DFT results

SrMgZn2F8 [Cmmm], (010) surface, 7.0 Å film by hybrid DFT (HSE06) -> calculated direct band gap 6.954 eV
Li3ClI2 [Imm2], (100) surface, 4.3 Å film by BEEF-vdW -> calculated direct band gap 4.657 eV
FrSnTe3 [P-1, No. 2] by r2SCAN+D3(BJ)-ATM -> calculated direct band gap 1.105 eV
(100)-oriented ordered InP0.5As0.5 surface [Pmn21, No. 31], t_film = 10.6 Å by HISS -> calculated direct band gap 1.786 eV
(11-20)-oriented GaAlNP surface [P3m1, No. 156], t_film = 7.0 Å by HSE06+D3(BJ) -> calculated direct band gap 2.022 eV
(11-20)-oriented ordered In0.75Ga0.25P0.5Sb0.5 surface [R3m, No. 160], t_film = 4.3 Å by hybrid DFT (HSE06) -> calculated direct band gap 2.167 eV
SrMg5P4 [P-3m1], (11-20) surface, 6.3 Å film by hybrid DFT (HSE06) -> calculated direct band gap 1.637 eV
(010)-oriented ordered BeHg0.5Zn0.5Se2 surface [Cm, No. 8], t_film = 3.9 Å by hybrid DFT (HSE06) -> calculated direct band gap 3.474 eV
KPbF2Br [Cmcm, No. 63] by HISS -> calculated direct band gap 5.717 eV
Hf4SnSe9Te [Cm], sheet, 2 layers by optPBE-vdW (remark: doubtful: the gap is so narrow that the bands may be crossed or inverted) -> calculated direct band gap 0.448 eV
orthorhombic silver aluminate by GW (G0W0@PBEsol) -> calculated direct band gap 2.382 eV
(11-20)-oriented ordered In0.25Al0.75P0.75Sb0.25 surface [R3m, No. 160], t_film = 10.1 Å by HSEsol -> calculated direct band gap 1.470 eV
Al5NP3As [Imm2, No. 44] by HSE12 -> calculated direct band gap 2.141 eV
(001)-oriented pyrite-type SnN2 surface, t_film = 12.7 Å by HSE12s -> calculated direct band gap 1.632 eV
AgNO3 [P21212], (001) surface, 10.2 Å film by hybrid DFT (HSE06) -> calculated direct band gap 4.144 eV
(100)-oriented Mg2CdSe2Te surface [Cmc21, No. 36], t_film = 6.5 Å by HSEsol -> calculated direct band gap 3.197 eV